{"formula": "AgCl (silver chloride)", "sg": "P6₃mc, no. 186", "xc": "PBEsol", "theoretical density [g/cm³]": 4.667, "nearest-neighbor distance averaged over all atoms [angstrom]": 2.544, "a-axis length [angstrom]": 4.201, "c-axis length [angstrom]": 6.673, "mean distance between the silver site and the 4 closest atoms [angstrom]": 2.550, "experiment": "AgCl (NaCl type, Fm-3m): density 5.57 g/cm³"}
{"formula": "L12 PtNi₃", "case": "(001) biaxial strain, ε = +2.25%", "xc": "PBE", "theoretical density [g/cm³]": 12.41, "nearest-neighbor distance averaged over all atoms [angstrom]": 2.580, "shortest bond length from Ni to its first coordination sphere [angstrom]": 2.580, "longest Ni–X distance (X = first-shell neighbor) [angstrom]": 2.642, "strain component in the direction normal to (001) [%]": -2.631}
{"formula": "SnZn₂O₃ (tin zinc oxide)", "sg": "P6₃mc, no. 186", "xc": "PBE", "theoretical density [g/cm³]": 5.656, "nearest-neighbor distance averaged over all atoms [angstrom]": 2.053, "a-axis length [angstrom]": 3.354, "c-axis length [angstrom]": 17.93, "mean distance between the tin site and the 4 closest atoms [angstrom]": 2.372}
{"formula": "ordered In₀.₇₅Ga₀.₂₅P₀.₇₅As₀.₂₅", "sg": "Ima2, no. 46", "xc": "PBE", "theoretical density [g/cm³]": 4.701, "nearest-neighbor distance averaged over all atoms [angstrom]": 2.493, "a-axis length [angstrom]": 8.337, "lattice parameter b [angstrom]": 8.355, "c-axis length [angstrom]": 11.80}
{"formula": "InSe", "sg": "Pnnm", "case": "started as P21/c", "xc": "PBEsol", "theoretical density [g/cm³]": 6.355, "nearest-neighbor distance averaged over all atoms [angstrom]": 2.647, "a-axis length [angstrom]": 4.421, "lattice parameter b [angstrom]": 11.09, "c-axis length [angstrom]": 4.130, "minimum nearest-neighbour distance for In [angstrom]": 2.647, "experiment": "InSe (phase not stated): density 5.55 g/cm³"}
{"formula": "HfTaCN", "sg": "P4/mmm", "xc": "PBE", "theoretical density [g/cm³]": 13.89, "nearest-neighbor distance averaged over all atoms [angstrom]": 2.252, "a-axis length [angstrom]": 3.185, "c-axis length [angstrom]": 4.540, "mean distance between the tantalum site and the 6 closest atoms [angstrom]": 2.258}
{"formula": "ordered Cd₀.₅Zn₀.₅S", "sg": "P4̄m2, no. 115", "xc": "PBEsol", "theoretical density [g/cm³]": 4.613, "nearest-neighbor distance averaged over all atoms [angstrom]": 2.380, "a-axis length [angstrom]": 3.927, "c-axis length [angstrom]": 5.647, "mean distance between the sulfur site and the 4 closest atoms [angstrom]": 2.421}
{"formula": "BaAs₂ (barium arsenide)", "sg": "P6/mmm, no. 191", "xc": "r²SCAN", "theoretical density [g/cm³]": 5.547, "nearest-neighbor distance averaged over all atoms [angstrom]": 2.957, "a-axis length [angstrom]": 4.617, "c-axis length [angstrom]": 4.656, "mean distance between the arsenic site and the 3 closest atoms [angstrom]": 2.666}
{"formula": "ordered Sn₀.₁₂₅Si₀.₈₇₅", "sg": "P4̄m2, no. 115", "xc": "r²SCAN", "theoretical density [g/cm³]": 3.016, "nearest-neighbor distance averaged over all atoms [angstrom]": 2.394, "a-axis length [angstrom]": 3.936, "c-axis length [angstrom]": 11.21, "mean distance between the tin site and the 4 closest atoms [angstrom]": 2.543}
{"formula": "CsRbSnI₆ (cesium rubidium tin iodide)", "sg": "P4₂/mmc, no. 131", "xc": "PBEsol", "theoretical density [g/cm³]": 4.796, "nearest-neighbor distance averaged over all atoms [angstrom]": 3.135, "a-axis length [angstrom]": 8.169, "c-axis length [angstrom]": 11.40}
{"formula": "Zn₂NiO₃ (zinc nickel oxide)", "sg": "P3̄m1, no. 164", "xc": "PBE", "theoretical density [g/cm³]": 6.655, "nearest-neighbor distance averaged over all atoms [angstrom]": 2.140, "a-axis length [angstrom]": 3.039, "c-axis length [angstrom]": 7.406, "mean distance between the zinc site and the 6 closest atoms [angstrom]": 2.156}
{"formula": "Zn₄ZrP₂Bi₂", "sg": "P4/mmm, no. 123", "xc": "PBEsol", "theoretical density [g/cm³]": 6.993, "nearest-neighbor distance averaged over all atoms [angstrom]": 2.522, "a-axis length [angstrom]": 4.062, "c-axis length [angstrom]": 11.98, "first-shell ⟨d⟩ at the Bi site [angstrom]": 2.907}